slab model of the orthorhombic Pca21 Hf<sub>0.5</sub>Zr<sub>0.5</sub>O<sub>2</sub> (010) surface (free-standing, 6 cation layers), polar c axis, alternating Hf and Zr planes, 1 O adsorbed as peroxide on each surface per 27 Å² cell
functional: r2SCAN+rVV10
remark: not checked against measurements
⟨d<sub>bond</sub>⟩ in cation layer 1 from the higher-E<sub>vac</sub> face: 2.129 Å
⟨d<sub>bond</sub>⟩ in cation layer 2 from the higher-E<sub>vac</sub> face: 2.119 Å
⟨d<sub>bond</sub>⟩ in cation layer 3 from the higher-E<sub>vac</sub> face: 2.137 Å
⟨d<sub>bond</sub>⟩ in cation layer 4 from the higher-E<sub>vac</sub> face: 2.138 Å
⟨d<sub>bond</sub>⟩ in cation layer 5 from the higher-E<sub>vac</sub> face: 2.113 Å
⟨d<sub>bond</sub>⟩ in cation layer 6 from the higher-E<sub>vac</sub> face: 2.120 Å

slab model of the orthorhombic Pca21 ZrO<sub>2</sub> (101) surface (free-standing, 6 cation layers), polar axis ∥ c, adsorbate-free
functional: r2SCAN+rVV10
remark: not checked against measurements; it may have no barrier to the lower form; only metastable
average nearest-neighbour bond length in cation plane 1 starting from the polarisation's positive face: 2.074 Å
average nearest-neighbour bond length in cation plane 2 starting from the polarisation's positive face: 2.135 Å
average nearest-neighbour bond length in cation plane 3 starting from the polarisation's positive face: 2.138 Å
average nearest-neighbour bond length in cation plane 4 starting from the polarisation's positive face: 2.140 Å
average nearest-neighbour bond length in cation plane 5 starting from the polarisation's positive face: 2.118 Å
average nearest-neighbour bond length in cation plane 6 starting from the polarisation's positive face: 2.071 Å